Computed values

formula, space group, system, method, remark, Bader charge of the Ta atom (defect charge +5) [e], Bader charge of the Ta atom (defect charge +4) [e]
rhombohedral barium titanate, "R3m, #160", interstitial tantalum, r2SCAN meta-GGA, the guest may have taken a host atom's site, 2.92, 2.97